Computed values

| Compound | Space group | System | Functional | Remark | Result |
|---|---|---|---|---|---|
| rocksalt-structured AlN with 25% of its cation sites taken by Zn and 8.33% by Mo | - | cell and ions relaxed to zero stress, single Al$_{32}$Zn$_{12}$Mo$_4$N$_{48}$ SQS cell | GGA-PBEsol | the same calculation in r2SCAN+rVV10 missed its lab check; an electronic state is unsure; a structure has almost no gap, so the k-mesh may be too coarse | ΔE vs. wurtzite (B4) 241.0 meV per formula unit |
| the reaction Al(CH3)3* → Al(CH3)2* + CH3* on Al-terminated θ-CuAl2(001) precovered with 3.8 (Cp) per nm² | - | 1.83 nm² cell | harmonic transition-state theory on rev-vdW-DF2 | this method missed its lab check on clean surfaces' barriers; the surface itself rearranges; the barrier may be far too high, as the path may not begin at the reactant's lowest pose; the layer rearranges into a higher form than its reference, and a lower one may exist; the search may have missed a lower arrangement of the layer | log10(k$_f$/s⁻¹) at 200 °C -5.6; log10(k$_f$/s⁻¹) at 300 °C -2.6; log10(k$_f$/s⁻¹) at 400 °C -0.5 |
| H-capped (001) face of silicon with 2×1 periodicity | - | band of the Si-H stretch of SiH bonded to two Si and Sn (one mode per cell) at the reacting site before the step H* + H* → H2(g) (at neighbouring atoms of two dimers in one row (Si-H and Sn-H)), cell area 2.4 nm² | r2SCAN+rVV10 | - | ω$_{harm}$ 2159 cm^-1; anharmonic vibrational frequency in the Morse approximation 2078 cm^-1; harmonic wavenumber after deuteration (H → D) 1553 cm^-1 |
| initially bare GaN(10-10), after adsorbing 6.1 HBr per nm² | - | removal of one surface atom as GaBr3(g), 0.99 nm² cell | RPBE//r2SCAN+rVV10 | not checked against measurements; an upper bound | ΔE$_{removal}$ at the most favorable site found, with any ligands drawn from the surface 2.35 eV |
| As$_2$Se$_3$ | C2/m | substitutional rhenium impurity at the arsenic site (Re$_{As}$), Wyckoff position 4i, 6-fold coordinated by Se, average bond length 2.68 Å | r2SCAN+rVV10 | this charge state isn't settled | nearest-neighbour Re–Se distance, charge state +4 2.32 Å; off-center displacement of Re (charge state +4) 0.07 Å; nearest-neighbour Re–As distance, charge state -2 2.39 Å; off-center displacement of Re (charge state -2) 0.57 Å |
| amorphous In-Ga oxide (In:Ga = 1:5) | - | O atom (neighbours Ga at 1.82 Å (which has 4 O), Ga at 1.83 Å (4 O), Ga at 2.08 Å (3 O); 3.13 Å from the defect) at an O vacancy holding one H (charge -1; as H on metal; the missing O was bonded to 4 Ga; nearest metals Ga at 1.4 Å, Ga at 1.8 Å, Ga at 2.3 Å, Ga at 2.5 Å and Ga at 3.3 Å) | r²SCAN | not checked against measurements; a learned potential made the glass; it may ionize in a larger cell; metals trap two of the electrons, and in HSE06 such forms are almost never as stable as charge +1; without the cell's charged background, about 0.2 eV higher per unit of positive charge; with the core hole its sign may differ | initial-state O 1s core-level binding energy shift relative to the O average in the defect-free film 0.06 eV; initial-state ΔBE(O 1s) vs. the same atom without the defect -0.73 eV |
| amorphous 3:1:2 indium-gallium-zinc oxide | - | In atom (bonded to 5 O; to 6 O without the defect; 2.63 Å from the defect) at an O vacancy (charge +2; the missing O was bonded to 2 In and 1 Zn; nearest metals Zn at 2.2 Å, In at 2.6 Å, In at 2.6 Å, Zn at 2.9 Å and In at 3.1 Å) | r²SCAN | not checked against measurements; a learned potential made the glass; without the cell's charged background, about 0.2 eV higher per unit of positive charge; with the core hole its sign may differ | initial-state In 1s core-level binding energy shift relative to the In average in the defect-free film -0.15 eV; initial-state ΔBE(In 1s) vs. the same atom without the defect 0.28 eV |
| w-AlN | - | complex formed by a substitutional yttrium impurity at the aluminum site and a substitutional magnesium impurity at the aluminum site (Y$_{Al}$–Mg$_{Al}$), charge 0, spin 1/2, about Cs symmetry, nucleus: Y with 5 N at 2.14 to 2.81 Å, part of the defect, 2.17 Å from the atom with the most spin | PBEsol on HSE06 geometries | the isotropic part lacks core polarization | isotropic hyperfine constant a of yttrium-89 2.16 MHz; ⁸⁹Y dipolar hyperfine coupling constant T (A∥ = A$_{iso}$ + 2T) -11.4 MHz |
| slab model of the orthorhombic Pca21 ZrO$_2$ (011) surface (free-standing, 8 cation layers) | - | 2 adsorbed H$_2$O per face in a 38 Å² cell, negative face given 1 H⁺ taken from the positive face, polar direction c | r2SCAN on r2SCAN+rVV10 geometries | not checked against measurements; the bare film is only metastable | reaction energy per cell of the bare film taking up H$_2$O (negative when exothermic) -6.767 eV |
| 4H-SiC | - | complex formed by a substitutional vanadium impurity at the silicon site and a substitutional magnesium impurity at the silicon site, 4H polytype, charge 0, spin 1/2, on the hexagonal site of Si and the quasi-cubic site of Si, about C1 symmetry, nucleus: Si with 4 C at 1.85 to 1.89 Å, 1.85 Å from the atom with the most spin, the lower in isotropic coupling's size of 2 such | HSE06 | - | spin-up minus spin-down electron count in the atom's Voronoi cell 0.001 electrons; net s-electron spin within the atom's projector augmented-wave sphere -0.003 electrons; spin-up minus spin-down p occupation in the atom's PAW sphere -0.006 electrons; d-orbital spin population in the atom's PAW sphere 0.008 electrons |
| near-interface Si_C defect in Al$_2$O$_3$/4H-SiC(0001) | - | 4H-SiC (000$\bar{1}$) (C face) against Al$_2$O$_3$, interface 2, 0.5 Å deep on the 4H-SiC side, O_1Si_3 site | r²SCAN | one site in one model; involves a charge that breaks a bond of the interface's own; not converged with the cell's size; the same calculation in HSE06 missed its lab check | effective U for charge state 0 0.91 eV; effective U for charge state -1 -0.28 eV |
| HfSiO4 | I41/amd | Ti on Hf's site next to Y on Hf's site, charge 0, spin 1/2, about C1 symmetry, nucleus: O with 1 Si at 1.62 Å and 2 Hf at 2.20 to 2.26 Å, 4.53 Å from the atom with the most spin | HSE06 | - | ¹⁷O Fermi contact term -2.10 MHz; axial component of the ¹⁷O hyperfine tensor, (A∥ − A$_{iso}$)/2 -4.53 MHz; ¹⁷O quadrupole coupling constant 3.66 MHz; asymmetry parameter η 0.85; spin-up minus spin-down electron count in the atom's Voronoi cell 0.024 electrons; spin-up minus spin-down p occupation in the atom's PAW sphere 0.022 electrons |
| Si$_{28}$B$_{24}$N$_{54}$C$_8$H$_{10}$ model of amorphous SiBCN with 8 at.% hydrogen | - | reaction B-N + CH3OH → B-OCH3 + H-N of one molecule with one B-N bond, at one 1.46 Å bond picked for a low transition state, with the attacked B bonded to 2 N and 1 C, and the leaving N to 1 B and 2 Si at angles of 109° and 114° to the bond, at the transition state | r2SCAN+rVV10 | the glass is a bond-switching model; the attacked bond doesn't fully break | imaginary frequency ν‡ with the rest of the glass network frozen 1211 cm^-1; distance between the attacked B and the leaving N 1.62 Å; distance of the molecule's oxygen atom from the attacked boron atom 1.62 Å; O(molecule)–H(transferred) distance 1.21 Å; distance between the leaving-group nitrogen and the transferring hydrogen 1.30 Å |
| adsorbate-free Ru(0001) | - | band of the antisymmetric stretch of H bonded to B and Ru (the higher in wavenumber of 2 such; one mode per cell) at the reacting site after the step BH3 → BH2* + H*, cell area 1.0 nm² | rev-vdW-DF2 | such values missed their lab check in r2SCAN+rVV10; the product may have lower forms | ω$_{harm}$ 1116 cm^-1 |
| monolayer NbOI$_2$ in the NbOI$_2$-type structure | - | +1% biaxial strain, nonpolar reference structure in the polar cell | r2SCAN+rVV10 | not checked against measurements | energy difference ΔE (this structure minus the polar one) 65.91 meV per 8-atom cell |
| the gas-phase abstraction SiH(N(CH3)2)3 + OH → Si(N(CH3)2)3 + H2O | - | - | ωB97X-D3(BJ) | - | reaction entropy ΔS$_r$ (298 K, 1 bar) 25.5 J/(mol K) |